DFT-r2SCAN gives a Ga atom (bonded to 4 O at 1.79 to 1.87 Å) in amorphous gallium zinc oxide with an atomic Ga:Zn ratio of 5:1 (defect-free, melt-quenched sample 7) (remark: such values missed their lab check; a learned potential made the glass) a ⁷¹Ga C_Q of -16.7 MHz and an EFG tensor asymmetry of 0.54.
HSE06 on r2SCAN geometries predicts that a Ga atom (bonded to 4 O at 1.83 to 1.93 Å) in amorphous Ga-Zn oxide (Ga:Zn = 2:1) (defect-free, quenched sample 6) (remark: such values missed their lab check; a learned potential made the glass) has a ⁷¹Ga C_Q of 19.9 MHz.
HSE06 on r2SCAN geometries gives a Ga atom (bonded to 4 O; 2.40 Å from the defect) at an O vacancy holding two H (charge +2; as one H on metal and a hydroxyl; the missing O was bonded to 1 In, 1 Ga and 1 Zn; nearest metals Zn at 1.9 Å, Ga at 1.9 Å, In at 2.3 Å, Ga at 3.3 Å and In at 3.7 Å) in amorphous In-Ga-Zn oxide (In:Ga:Zn = 3:2:1) (remark: such values missed their lab check; a learned potential made the glass) a ⁷¹Ga C_Q of -20.5 MHz.
HSE06 on r2SCAN geometries predicts that a Ga atom (bonded to 4 O; 3.50 Å from the defect) at interstitial H (charge -1; as H on metal; nearest metals Ga at 1.5 Å, Ga at 2.5 Å, Ga at 2.8 Å, Ga at 3.2 Å and Ga at 3.4 Å) in amorphous Ga2O3 (remark: such values missed their lab check; a learned potential made the glass; usually not the lowest form at this charge) has a ⁷¹Ga C_Q of 12.9 MHz.
DFT-r2SCAN predicts that a Ga atom (bonded to 5 O; 3.64 Å from the defect) (the higher in coupling of 2 such) at interstitial H (charge +1; as a hydroxyl; nearest metals Ga at 2.4 Å, Ga at 2.4 Å, Ga at 2.8 Å, Zn at 2.9 Å and Ga at 3.0 Å) in amorphous mixed oxide of indium, gallium and zinc in the atomic proportions 1:4:1 (remark: such values missed their lab check; a learned potential made the glass) has a ⁷¹Ga C_Q of -7.6 MHz and an EFG tensor asymmetry of 0.19.
LAK on r2SCAN geometries predicts that a Ga atom (bonded to 5 O; to 4 O without the defect; 2.60 Å from the defect) at interstitial H (charge +1; as a hydroxyl; nearest metals Ga at 2.5 Å, In at 2.6 Å, Ga at 2.6 Å, In at 2.7 Å and In at 2.9 Å) in amorphous indium gallium oxide with an atomic In:Ga ratio of 1:2 (remark: such values missed their lab check; a learned potential made the glass) has a ⁷¹Ga C_Q of 18.0 MHz.
HSE06 on r2SCAN geometries predicts that a Ga atom (with a share of the trapped electrons; neighbours O at 1.90, 1.94 and 1.99 Å; nearest metal Zn at 2.47 Å; 1.79 Å from the defect) at an O vacancy holding one H (charge -1; as H on metal; the missing O was bonded to 1 Ga and 3 Zn; nearest metals Zn at 1.7 Å, Ga at 1.8 Å, Zn at 2.1 Å, Zn at 2.1 Å and Ga at 3.4 Å) in amorphous In-Ga-Zn oxide (In:Ga:Zn = 1:3:6) (remark: such values missed their lab check; a learned potential made the glass; it may ionize in a larger cell; metals trap two of the electrons, and in HSE06 such forms are almost never as stable as charge +1) has a ⁷¹Ga C_Q of -24.6 MHz and an EFG tensor asymmetry of 0.54.
DFT-r2SCAN gives a Ga atom (bonded to 4 O; 2.89 Å from the defect) at an O vacancy holding two H (charge 0; as two H on metals; the missing O was bonded to 3 Ga; nearest metals Ga at 2.0 Å, Ga at 2.1 Å, Ga at 2.5 Å, Ga at 3.4 Å and In at 3.5 Å) in amorphous In-Ga oxide (In:Ga = 1:5) (remark: such values missed their lab check; a learned potential made the glass) a ⁷¹Ga C_Q of -13.5 MHz and an EFG tensor asymmetry of 0.44.